First-principles data

| crystal | case | functional | incipient H–F bond distance [Å] | forming-bond H-F Mayer BO |
|---|---|---|---|---|
| the transition state of the gas-phase protolysis MoF6 + CH3C(O)OH → Mo(CH3C(O)O)F5 + HF | singlet path | ωB97X-D3(BJ) | 0.96 | 0.87 |
| TS of the protolysis InF3(g) + CH3C(O)OH(g) → In(CH3C(O)O)F2(g) + HF(g) | on the S = 0 spin surface | ωB97X-D3(BJ) | 0.97 | 0.84 |
| activated complex in the gas-phase protolytic reaction between MoCl3F3 and HCl that yields MoCl4F2 and HF | on the S = 0 spin surface | ωB97X-D3(BJ) | 1.23 | 0.33 |
| the transition state of the gas-phase protolysis SiF(OH)3 + H2O → Si(OH)4 + HF | singlet path | ωB97X-D3(BJ) | 1.34 | 0.28 |